| compound | symmetry | method | result | lab value |
|---|---|---|---|---|
| monoclinic Ca2In2N4Sr | P2_1/m | DFT-r2SCAN | density 4.92 g/cm^3; energy relative to the most stable decomposition products 45 meV atom⁻¹; atomisation energy per atom 4.00 eV/atom; N(E_F) 0.03 per eV per atom | - |
| La2BiS5 | Pbam | r2SCAN+rVV10 | density 5.76 g/cm^3; atomisation energy per atom 5.01 eV/atom; N(E_F) 0.403 per eV per atom | - |
| trigonal Fe16ScTi3Zr4 | P3m1 | DFT-r2SCAN | density 6.99 g/cm^3; energy relative to the most stable decomposition products 8 meV atom⁻¹; atomisation energy per atom 5.01 eV/atom; N(E_F) 0.47 per eV per atom | - |
| monoclinic As2AuCaHgNa | P2_1/m | DFT-r2SCAN | density 7.20 g/cm^3; energy relative to the most stable decomposition products 30 meV atom⁻¹; atomisation energy per atom 2.77 eV/atom; N(E_F) 0.02 per eV per atom | - |
| orthorhombic AgNbO4Sr | Pmc2_1 | DFT-r2SCAN | density 5.42 g/cm^3; energy relative to the most stable decomposition products 49 meV atom⁻¹; atomisation energy per atom 5.71 eV/atom | - |
| orthorhombic FeGaMg2Mo2O8 | Pmma | r2SCAN+U | density 5.28 g/cm^3; energy relative to the most stable decomposition products -2 meV atom⁻¹ | - |
| Ni2Zn2H | Cmce | DFT-r2SCAN | density 8.30 g/cm^3; atomisation energy per atom 3.00 eV/atom; N(E_F) 0.371 per eV per atom | - |
| monoclinic HfO6SnZr | P2_1/c | r2SCAN+rVV10 | density 7.65 g/cm^3; energy relative to the most stable decomposition products 35 meV atom⁻¹; atomisation energy per atom 6.86 eV/atom | - |
| orthorhombic Li2Nb3O3 | Amm2 | DFT-r2SCAN | density 6.40 g/cm^3; energy relative to the most stable decomposition products 70 meV atom⁻¹; atomisation energy per atom 5.79 eV/atom; N(E_F) 0.28 per eV per atom | - |
| TiSbO2 | P-3m1 | r2SCAN+U+rVV10 | density 4.89 g/cm^3; energy relative to the most stable decomposition products 351 meV atom⁻¹; N(E_F) 0.44 per eV per atom | - |
| Fr4HgSb2 | R-3m | r2SCAN+rVV10 | density 5.72 g/cm^3; energy relative to the most stable decomposition products -59 meV atom⁻¹ | - |
| monoclinic OSi2Ti5 | C2/m | DFT-r2SCAN | density 4.63 g/cm^3; energy relative to the most stable decomposition products 50 meV atom⁻¹; atomisation energy per atom 5.67 eV/atom; N(E_F) 0.46 per eV per atom | - |
| NbGa3B2 | Amm2 | DFT-r2SCAN | density 6.13 g/cm^3; energy relative to the most stable decomposition products 50 meV atom⁻¹; atomisation energy per atom 4.88 eV/atom; N(E_F) 0.29 per eV per atom | - |
| monoclinic BiNbO4 | Cc | DFT-r2SCAN | density 5.10 g/cm^3; atomisation energy per atom 5.53 eV/atom | BiNbO4 (phase not stated): density 7.297 g/cm³ (from XRD lattice parameters) |
| cubic Cs2F6RbSc | Fm-3m | DFT-r2SCAN | density 4.12 g/cm^3; energy relative to the most stable decomposition products -21 meV atom⁻¹; atomisation energy per atom 4.71 eV/atom | - |
| monoclinic GaMg3N3 | P2/m | DFT-r2SCAN | density 3.61 g/cm^3; energy relative to the most stable decomposition products 15 meV atom⁻¹; atomisation energy per atom 4.02 eV/atom | - |